Calculated properties

## lead zirconium oxide PbZrO3 (space group Amm2), (100) surface
r2SCAN+rVV10 results
E_surf: 1.12 J/m2